DFT results

tetragonal CuYbSb2 [No. 129] by DFT-HSE06 => near-Fermi-level density of states (DOS, window half-width ≈ 0.2 eV) 0.368 states/eV per atom